DFT results

Compound & Functional & Remark & Result \\
\hline
cubic HoTe(100) with a cubic YSb(100) overlayer & r2SCAN+rVV10 & - & work of separation 1.28 J/m²; minimum interfacial distance 3.07 angstrom; Φ(film) − Φ(substrate) 0.737 eV \\
fcc Rh(110) with a rhombohedral Bi$_{3}$Se$_{4}$(0001) overlayer & r2SCAN+rVV10 & - & work of separation 2.74 J/m²; minimum interfacial distance 2.43 angstrom; Φ(film) − Φ(substrate) 0.169 eV \\
hexagonal Ru(10$\bar{1}$0) with an α-Ga(111) overlayer, fit 3 & r2SCAN+rVV10 & - & work of separation 4.19 J/m²; minimum interfacial distance 2.46 angstrom; Φ(film) − Φ(substrate) -0.569 eV \\
cubic AgSbF$_{6}$(100) with a cubic BaTe(100) overlayer & r2SCAN+rVV10 & - & work of separation 0.837 J/m²; minimum interfacial distance 2.59 angstrom; interface dipole -0.448 eV \\
Na(110) on MgO(001) (rock salt structure) & r2SCAN+rVV10 & this method failed a lab check: a work of adhesion's change between two substrates & work of separation 0.280 J/m²; work of adhesion (capped at twice the metal surface energy) 0.282 J/m²; equilibrium contact angle 85.8 degrees \\
hexagonal WSe$_{2}$(0001) with a rhombohedral Ga$_{2}$O$_{3}$(0001) overlayer & r2SCAN+rVV10 & - & work of separation 0.440 J/m²; minimum interfacial distance 2.86 angstrom; interface dipole 0.761 eV \\
2L-La$_{2}$GeI$_{2}$ & r2SCAN+rVV10 & - & work of separation 0.197 J/m²; interlayer shear force constant per unit area 7.41 GPa/nm; vdW gap between facing atomic planes 3.41 angstrom \\
tetragonal Ba$_{3}$In$_{2}$O$_{6}$(001) with a cubic Ge(100) overlayer & r2SCAN+rVV10 & - & work of separation 1.68 J/m²; minimum interfacial distance 1.91 angstrom; interface dipole 1.70 eV \\
orthorhombic PbZrO$_{3}$(001) with a fcc Al(110) overlayer & r2SCAN+rVV10 & this method failed a lab check: work of separation & work of separation 1.38 J/m² \\
rhombohedral RbNdS$_{2}$(10$\bar{1}$1) with a tetragonal PrOI(001) overlayer, fit 2 & r2SCAN+rVV10 & - & work of separation 0.166 J/m²; minimum interfacial distance 3.50 angstrom; interface dipole 0.409 eV \\
P4/mbm Ta3B2(100) on Fm-3m Cu(111) & r2SCAN+rVV10 & - & work of separation 3.60 J/m²; minimum interfacial distance 2.13 angstrom; Φ(film) − Φ(substrate) -0.643 eV \\
cubic BAs(110) with a trigonal Sc$_{2}$C(0001) overlayer, fit 3 & r2SCAN+rVV10 & this method failed a lab check: work of separation & work of separation 3.14 J/m² \\
rhombohedral MgPSe$_{3}$(0001) with an orthorhombic LaGaO$_{3}$(110) overlayer & r2SCAN+rVV10 & - & work of separation 0.285 J/m²; minimum interfacial distance 3.09 angstrom; interface dipole -0.0655 eV \\
orthorhombic SrCaGe(001) with a hexagonal WS$_{2}$(0001) overlayer & r2SCAN+rVV10 & - & work of separation 0.651 J/m²; minimum interfacial distance 2.91 angstrom; interface dipole 1.72 eV \\
trigonal Te(10$\bar{1}$0) with a fcc Al(111) overlayer, fit 2 & r2SCAN+rVV10 & this method failed a lab check: work of separation & work of separation 0.792 J/m² \\
orthorhombic TiSi(001) with a hexagonal Ho(0001) overlayer, fit 2 & r2SCAN+rVV10 & - & work of separation 3.15 J/m²; minimum interfacial distance 2.87 angstrom; Φ(film) − Φ(substrate) -0.708 eV \\
tetragonal MgF$_{2}$(100) with a cubic ZrN(100) overlayer & r2SCAN+rVV10 & this method failed a lab check: work of separation & work of separation 0.598 J/m² \\
tetragonal InGaAs$_{2}$(001) [zincblende (100)] with a tetragonal AgGaS$_{2}$(101) overlayer & r2SCAN+rVV10 & - & work of separation 0.785 J/m²; minimum interfacial distance 2.47 angstrom; interface dipole 0.434 eV \\
cubic LaRu$_{2}$(110) with an orthorhombic Ru$_{4}$Si$_{3}$(001) overlayer & r2SCAN+rVV10 & - & work of separation 4.65 J/m²; minimum interfacial distance 2.40 angstrom; Φ(film) − Φ(substrate) 0.994 eV \\
Pnma LaYO3(001) on I-42d CuInSe2(110), fit 2 & r2SCAN+rVV10 & - & work of separation 1.01 J/m²; minimum interfacial distance 2.00 angstrom; interface dipole -0.607 eV \\
hexagonal WC(10$\bar{1}$1) with a B2 TbMg(100) overlayer, fit 3 & r2SCAN+rVV10 & - & work of separation 3.78 J/m²; minimum interfacial distance 2.47 angstrom; Φ(film) − Φ(substrate) -1.34 eV \\
P6/mmm ScB2(11-20) on P63/mmc Ru(0001), fit 2 & r2SCAN+rVV10 & - & work of separation 4.64 J/m²; minimum interfacial distance 2.10 angstrom; Φ(film) − Φ(substrate) -1.35 eV \\
P41212 SiO2(101) on R-3 MgTiO3(0001) & r2SCAN+rVV10 & - & work of separation 0.866 J/m²; minimum interfacial distance 1.89 angstrom; interface dipole 1.36 eV \\
hexagonal CdS(0001)B with a hexagonal Co(0001) overlayer, fit 2 & r2SCAN+rVV10 & this method failed a lab check: work of separation & work of separation 1.98 J/m² \\